Simulation summary

| Formula | Symmetry | Case | Functional | Electronic DOS in a window of about ±0.4 eV centered on the Fermi energy [states/eV per atom] |
|---|---|---|---|---|
| Ti₆C₅S | No. 12 | at a pressure of 9 GPa | optB86b-vdW | 0.302 |